Calculated properties

compound	case	method	remark	result
(001)-oriented monoclinic HfO<sub>2</sub> with an aminated surface of 3.8 NH<sub>2</sub> bridges and 3.8 OH bridges per nm²	reaction [C4H9S]* + HfCl4 → Cl* + [C4H9S]HfCl3 at a full inhibitor layer of butanethiol (bound by BuSH + NH2* → C4H9S* + NH3; 3.8 per nm²), less one molecule per cell,, 1.06 nm² cell	HSE06-D3(BJ)//r2SCAN+rVV10	not checked against measurements; the slab has a lower form	reaction energy including product desorption, relative to the separated reactants 0.69 eV
bare (0001) face of ruthenium	reaction CH3S* + H2O → MeSH + OH* at a full inhibitor layer of methanethiol (bound by MeSH → CH3S* + ½ H2; 6.3 per nm²), 1.57 nm² cell	optB88-vdW//r2SCAN+rVV10	r2SCAN+rVV10 missed its lab check on layers' densities and losses	adsorbed-product state energy with respect to the isolated reactants 0.57 eV; reaction energy including product desorption, relative to the separated reactants 1.61 eV; net reaction energy with reactants and products at infinite separation and the surface annealed 1.32 eV; energy of desorption of the volatile product 1.04 eV